First-principles data

DFT-PBEsol run on ordered Mg0.5Cd0.25Zn0.25S [#12] finished: density = 4.172 g/cm3, nearest-neighbor distance averaged over all atoms = 2.574 Å, a-axis lattice constant = 12.17 Å, b-axis length = 3.683 Å, lattice constant c = 6.399 Å, lattice angle β of the conventional cell = 100.2 °
DFT-PBE run on ordered Sn0.375Si0.125Ge0.5 [#215], biaxially strained by +0.8% in the (001) plane finished: density = 5.009 g/cm3, nearest-neighbor distance averaged over all atoms = 2.564 Å, shortest Si–neighbor distance in the first coordination shell = 2.496 Å, longest center-to-vertex distance in the Si coordination polyhedron = 2.496 Å, strain perpendicular to the (001) plane = -0.670 %
DFT-PBEsol run on ordered Ni2Ge0.5Si0.5 [#174] finished: density = 8.335 g/cm3, nearest-neighbor distance averaged over all atoms = 2.335 Å, a-axis lattice constant = 6.436 Å, lattice constant c = 5.590 Å, mean distance between the Ni site and its first-shell neighbors = 2.471 Å
rVV10 run on ScGe2GaTe5 [#156] finished: density = 5.617 g/cm3, nearest-neighbor distance averaged over all atoms = 2.869 Å, a-axis lattice constant = 4.176 Å, lattice constant c = 17.57 Å, Ga-site bond length averaged over the 6 nearest neighbours = 3.046 Å
DFT-PBE run on TaSi [#65] finished: density = 10.96 g/cm3, nearest-neighbor distance averaged over all atoms = 2.597 Å, a-axis lattice constant = 3.561 Å, b-axis length = 4.702 Å, lattice constant c = 3.782 Å, Ta-site bond length averaged over the 12 nearest neighbours = 2.854 Å
DFT (r2SCAN) run on TaHf5CN5 [#156] finished: density = 13.82 g/cm3, nearest-neighbor distance averaged over all atoms = 2.248 Å, a-axis lattice constant = 3.208 Å, lattice constant c = 15.59 Å, Hf-site bond length averaged over the 6 nearest neighbours = 2.268 Å
DFT-PBE run on NbW [#65] finished: density = 13.60 g/cm3, nearest-neighbor distance averaged over all atoms = 2.795 Å, a-axis lattice constant = 3.235 Å, b-axis length = 4.559 Å, lattice constant c = 4.582 Å, Nb-site bond length averaged over the 8 nearest neighbours = 2.800 Å
DFT-PBEsol run on ordered Mg0.375Zn0.625O [#6], Pm ordered phase, 46% dissimilar pairs finished: density = 4.619 g/cm3, nearest-neighbor distance averaged over all atoms = 1.970 Å, a-axis lattice constant = 7.642 Å, b-axis length = 3.261 Å, lattice constant c = 7.642 Å, lattice angle β of the conventional cell = 94.97 °